crystal, system, functional, remark, "total-energy difference, final state (relaxed slab, departed species at rest) minus initial state (undisturbed slab, free projectile) [eV]"
"hydroxylated monoclinic HfO2(001), with 7.6 bridging OH per nm², after adding 7.6 HF per nm²", "one impact of a neutral 25 eV Ar atom, straight down the normal, aimed 1.80 Å off the H atom sitting 0.1 Å above the top and 0.96 Å off the F atom sitting 0.9 Å below the top, slab at 0 K", r2SCAN meta-GGA, "not checked against measurements; a longer run might end differently; one trajectory, not a mean", 3.67